Crystal, Space group, Case, Theory, Remark, γ_surf [J m⁻²], experiment
HfPtSi, "Pnma, orthorhombic", "(010) facet, 7.7 Å film", PET-OMat-S (machine-learned potential), -, 2.13, -
GaAl2As2Sb, P3m1, "(11-20) surface, 4.1 Å film", PBEsol, -, 0.54, -
Sn2CGe, "Pmn21, orthorhombic", "(100) facet, 5.8 Å film", CHGNet 0.3.0 (machine-learned potential), -, 0.58, -
W3GeSi5, "Fmm2, orthorhombic", "(010) facet, 13.7 Å film", LDA, doubtful: it includes the strain energy of another functional's geometry, 2.77, -
CuO, P42/mmc, "(101) surface, 5.1 Å film", PBEsol, -, 0.63, -
ilmenite-type nickel(II) titanate, -, "(0001) facet, 9.0 Å film", PBEsol, -, 1.34, -
CoNiB, "Ima2, orthorhombic", "(010) facet, 7.4 Å film", MACE-MPA-0 (machine-learned potential), -, 3.09, -
LiMgAs, "P4/nmm, tetragonal", "(100) facet, 11.8 Å film", PET-MAD-S 1.6 (machine-learned potential), -, 0.85, -
FeTeSe, Pmn21, "(100) surface, 5.6 Å film", PBEsol, doubtful, 1.22, -
potassium metal, "Im-3m, cubic", "(001) facet, 7.8 Å film", PET-MAD-S 1.6 (machine-learned potential), -, 0.13, K (Im-3m): mean surface energy = 0.12 J/m²
Cu3Al4, "C2/m, monoclinic", "(100) facet, 8.7 Å film", PBE, -, 1.01, -
Fe3Co, "Cmmm, orthorhombic", "(010) facet, 6.0 Å film", EAM (force field), -, 1.61, -